Computed values

Within HSE06, Cu<sub>2</sub>SiSe<sub>4</sub> (space group I-42m) (+1.6% biaxial strain in the (110) plane) is found to have a N(E) within ~0.2 eV of E<sub>F</sub> of 0.629 states/eV per atom.

FeV<sub>3</sub>Nb<sub>2</sub> (space group R-3m) (-0.8% biaxial strain in the (0001) plane) was studied in LDA, where its N(E) within ~0.2 eV of E<sub>F</sub> equals 0.960 states/eV per atom.

FeRh<sub>4</sub>La<sub>2</sub>Sb<sub>3</sub> (space group P-4m2) was studied in revTPSS, where its N(E) within ~0.2 eV of E<sub>F</sub> equals 0.698 states/eV per atom, its spin polarisation in the vicinity of the Fermi level equals -20.46 % and its largest local spin magnetic moment μ<sub>spin</sub> equals 2.930 μB.

Within rev-vdW-DF2, W<sub>2</sub>P<sub>3</sub> (space group C2/m) is found to have a N(E) within ~0.2 eV of E<sub>F</sub> of 0.328 states/eV per atom.

Within r2SCAN-L, PdMoNb<sub>6</sub> (space group Cmmm) (at 12 GPa) is found to have a N(E) within ~0.2 eV of E<sub>F</sub> of 0.766 states/eV per atom.

NiSi (space group Pmmn) (+3.6% shear strain between [100] and [001]) was studied in PBEsol, where its N(E) within ~0.2 eV of E<sub>F</sub> equals 0.283 states/eV per atom, its mean magnitude of the group velocity on the Fermi surface equals 5.874 10⁵ m/s, its E<sub>strained</sub> − E<sub>unstrained</sub> equals 5.441 meV per atom and its shear component of the stress tensor equals 4.280 GPa.

Within r²SCAN, NiPt<sub>4</sub>Fe<sub>5</sub> (space group P4/mmm) is found to have a N(E) within ~0.2 eV of E<sub>F</sub> of 0.657 states/eV per atom, a spin polarisation in the vicinity of the Fermi level of -58.52 %, a G<sub>VRH</sub> of 87.08 GPa, a modulus of elasticity (Hill average) of 230.2 GPa, an elastic stiffness constant C<sub>11</sub> of 387.2 GPa and an elastic stiffness constant C<sub>12</sub> of 100.6 GPa.

Within r²SCAN, Na2HfTaO6 (space group P4/mmm) is found to have a N(E) within ~0.2 eV of E<sub>F</sub> of 0.516 states/eV per atom.

La2Pt3Hg3 (space group Amm2) was studied in LDA, where its N(E) within ~0.2 eV of E<sub>F</sub> equals 0.516 states/eV per atom.

Pt<sub>3</sub>Ta<sub>4</sub> (space group P6/mmm) was studied in v2-sregTM, where its N(E) within ~0.2 eV of E<sub>F</sub> equals 0.592 states/eV per atom.

Within PBEsol+SOC, NiCo<sub>2</sub>Lu (space group P4/mmm) is found to have a N(E) within ~0.2 eV of E<sub>F</sub> of 1.126 states/eV per atom, a largest local spin magnetic moment μ<sub>spin</sub> of 1.263 μB and a maximum absolute local orbital moment of 0.092 μB.

Within LAK, CoRuTiHf (space group P4mm) is found to have a N(E) within ~0.2 eV of E<sub>F</sub> of 0.698 states/eV per atom and a mean magnitude of the group velocity on the Fermi surface of 3.157 10⁵ m/s.

Within PBEsol, Ag<sub>6</sub>La<sub>2</sub>Ca (space group P6/mmm) (-0.8% uniaxial strain along [11-20]) is found to have a N(E) within ~0.2 eV of E<sub>F</sub> of 0.794 states/eV per atom, an E<sub>strained</sub> − E<sub>unstrained</sub> of 0.208 meV per atom and a longitudinal stress in uniaxial tension (+) or compression (−) of -0.383 GPa.

Within r²SCAN, ZnSiN<sub>2</sub> (space group R-3m) is found to have a N(E) within ~0.2 eV of E<sub>F</sub> of 0.167 states/eV per atom and a mean magnitude of the group velocity on the Fermi surface of 2.363 10⁵ m/s.

Within PBEsol, Pt<sub>2</sub>CoTi<sub>3</sub>Si<sub>3</sub> (space group P3m1) is found to have a N(E) within ~0.2 eV of E<sub>F</sub> of 0.541 states/eV per atom.

HfAu<sub>2</sub>Rb<sub>2</sub>Te<sub>4</sub> (space group C2/m) was studied in MS-B86bl, where its N(E) within ~0.2 eV of E<sub>F</sub> equals 0.108 states/eV per atom.

Ni<sub>2</sub>LaMgAs<sub>2</sub> (space group P-3m1) was studied in LDA, where its N(E) within ~0.2 eV of E<sub>F</sub> equals 0.520 states/eV per atom.

BiGaSe<sub>2</sub>Te (space group P3m1) was studied in LDA, where its N(E) within ~0.2 eV of E<sub>F</sub> equals 0.109 states/eV per atom.

Ir<sub>3</sub>Al<sub>5</sub>Rh (space group Imm2) was studied in r²SCAN, where its N(E) within ~0.2 eV of E<sub>F</sub> equals 0.389 states/eV per atom.

Within r2SCAN+rVV10, NiO<sub>2</sub> (space group Fm-3m) is found to have a N(E) within ~0.2 eV of E<sub>F</sub> of 0.758 states/eV per atom, a mean magnitude of the group velocity on the Fermi surface of 2.671 10⁵ m/s and a relative energy E<sub>rel</sub> (reference: P-3m1 structure) of 546.1 meV per atom.

Within TASK, Ag<sub>3</sub>CrTe<sub>4</sub> (space group P-43m) (on the lattice of CrAg3Se4) is found to have a N(E) within ~0.2 eV of E<sub>F</sub> of 0.440 states/eV per atom, a spin polarisation in the vicinity of the Fermi level of 14.59 % and a largest local spin magnetic moment μ<sub>spin</sub> of 3.369 μB.

Ti3Pd2PtIn3 (space group P-62m) (+2.4% uniaxial strain along [0001]) was studied in HISS, where its N(E) within ~0.2 eV of E<sub>F</sub> equals 0.257 states/eV per atom and its largest local spin magnetic moment μ<sub>spin</sub> equals 1.064 μB.

Within r²SCAN, LiRu<sub>5</sub>Hf<sub>4</sub> (space group P4/mmm) (on the lattice of Hf4Ru5Zn) (remark: doubtful: the average over energy may be far from the value at the Fermi level itself, and can even change the other way) is found to have a N(E) within ~0.2 eV of E<sub>F</sub> of 0.572 states/eV per atom.

Within LDA, HfZrTiTe6 (space group Cm) (+1% uniaxial strain along [010]) is found to have a N(E) within ~0.2 eV of E<sub>F</sub> of 0.362 states/eV per atom.